Simulation summary

At the DFT (r2SCAN) level, half-Heusler TiPtGe(110) surface (4.2 Å film) shows an ionization potential (IP) of 4.3 eV. According to DFT (PBEsol), Ag has a density of states within about 0.4 eV of the Fermi energy of 0.302 states/eV per atom. At the SevenNet-0 (machine-learned potential) level, a phosphorus dopant on an oxygen site (P(O)) in inverse perovskite Ca3SnO (1 in 7) shows a substitution energy E_sub of 4.7 eV. According to vdW-DF-C09, vacancy-ordered double perovskite Cs2WCl6(110) surface (14.3 Å film) has a density of states within about 0.2 eV of the Fermi energy of 1.495 states/eV per atom. According to LAK, Li4Sc2BiSbS8 [P-1] (remark: doubtful: it includes the strain energy of another functional's geometry) has an enthalpy of mixing ΔH_mix from the C2/m end members Li2ScBiS4 and Li2ScSbS4 of 0.972 meV per atom. According to DFT (PBE), the (001) surface of CaWO4 [I41/a] (5.8 Å film) has an ionization potential (IP) of 7.5 eV. According to DFT-LDA, a two-dimensional crystal of ScGe2SbSe5 [P3m1] (1 layer) has a computed bandgap energy of 0.7 eV. According to DFT (PBEsol), a neutral iron vacancy (V(Fe)) (next to 8 Ni and 4 Pt) in Fe2Pt3Ni3 [P-4m2] (under -2% of biaxial strain in the (001) plane, 32-atom cell) has a density of states within about 0.4 eV of the Fermi energy of 0.958 states/eV per atom, a spin polarisation near the Fermi level of -35.60 %, a net spin magnetisation per cell of 33.99 Bohr magnetons and a largest local spin magnetic moment μ_spin of 3.052 Bohr magnetons. At the PET-OMat-S (machine-learned potential) level, BeAlCo2 [Fm-3m] shows a Hill shear modulus of 107.8 GPa, a modulus of elasticity (Hill average) of 270.6 GPa, a highest Γ-point phonon frequency of the simulation cell of 417.5 cm^-1, an enthalpy of mixing ΔH_mix from the Pm-3m end members BeCo and AlCo of 36.66 meV per atom, a Poisson's ratio ν_H in the Hill approximation of 0.256 and a polycrystalline longitudinal sound velocity of 7.262 km s⁻¹. At the DFT (r2SCAN) level, the (110) surface of Ba2CaMoO6 [Fm-3m] (12.0 Å film) (remark: doubtful: it includes the strain energy of another functional's geometry) shows a γ_surf of 1.0 J/m². At the DFT (PBE) level, InSb(110) surface (13.9 Å film) shows an ionization potential (IP) of 4.4 eV. Measurements on the (110) surface of InSb (F-43m) find an ionisation energy of 4.77 eV (single crystal, (110) face, photoelectric threshold). According to DFT-LDA, InGa3GeO8 [P1] has a unit-cell parameter a of 3.033 angstrom, a lattice constant b of 6.263 angstrom and a lattice constant c of 7.984 angstrom. According to WC, B20 CoSi(001) surface [P2_13] (6.6 Å film) (remark: doubtful: it includes the strain energy of another functional's geometry) has a γ_surf of 2.4 J/m². At the HSE06@PBE level, MgCdCl4 [C2/m] shows a computed minimum direct energy gap of 5.450 eV. At the DFT (PBEsol) level, FePt(11-20) surface [R-3m] (8.1 Å film) shows a mean nearest-neighbour distance of 2.562 angstrom, a film thickness measured between the outermost atomic centers of 6.614 angstrom and a shortest interatomic distance d_min of 2.479 angstrom. At the rev-vdW-DF2 level, a neutral Si-on-Ti antisite in TiSiC2 [R3m] (28-atom cell, from the pure elements) (remark: doubtful: it includes the strain energy of another functional's geometry) shows an E_form of 0.1 eV.